Simulation summary

- CH₃CH(CH₂)CH₃ adsorbed on Al/Ni-terminated NiAl(110), 0.94 nm² of surface per periodic cell: rev-vdW-DF2 work function Φ at 1.1 nm⁻² 4.49 eV, mean net charge per adsorbate from Bader analysis, coverage 1.1 per nm² -0.65 e, work function Φ at 2.1 nm⁻² 4.45 eV, mean net charge per adsorbate from Bader analysis, coverage 2.1 per nm² -0.66 e, work function Φ at 3.2 nm⁻² 4.07 eV, mean net charge per adsorbate from Bader analysis, coverage 3.2 per nm² -0.66 e
- Ni(111) surface carrying 4.8 adsorbed hydrogen atoms per nm², with no termination before adsorption, simulation cell with a 0.62 nm² cross-section parallel to the surface: RPBE//r²SCAN+rVV10 (remark: its electronic state is in doubt; r2SCAN+rVV10 missed its lab check on level shifts) work function 4.96 eV, work function change upon surface modification 0.04 eV
- initially bare cubic TaN(100), after replacing 1.3 N per nm² by O, simulation cell with a 0.77 nm² cross-section parallel to the surface: RPBE//r²SCAN+rVV10 (remark: a rebuilt layer, which a real surface needn't reach; r2SCAN+rVV10's magnetism here may be an artefact; the starting surface has a lower form) work function 3.76 eV, work function change upon surface modification 0.81 eV
- free-standing graphene with a single C vacancy, at 4% biaxial tension, 71 atoms per periodic cell of the layer: r²SCAN+rVV10 work function 4.64 eV